Simulation summary

We ran rev-vdW-DF2 on subsurface interstitial N under the Mo(110) surface (1.8 N atoms/nm², most stable site 2.15 to 4.3 Å deep) (remark: this method missed its lab check on pure metals) and found that its absorption energy (N taken from gaseous NH3 minus 3/2 H2, negative if exothermic) is 1.08 eV and its energy relative to N on the surface is 2.08 eV.
When an In atom (bonded to 5 O; 2.74 Å from the defect) at an O vacancy holding one H (charge +1; as H on metal; the missing O was bonded to 2 In and 2 Ga; nearest metals Ga at 1.8 Å, Ga at 2.2 Å, In at 2.3 Å, In at 2.7 Å and Ga at 3.5 Å) in amorphous In-Ga oxide (In:Ga = 1:2) is calculated with r²SCAN (remark: such values missed their lab check, which had only other elements; a learned potential made the glass; includes a lasting rearrangement of the glass), the quadrupole coupling C_Q of ¹¹⁵In is 479 MHz and the field-gradient asymmetry η is 0.65.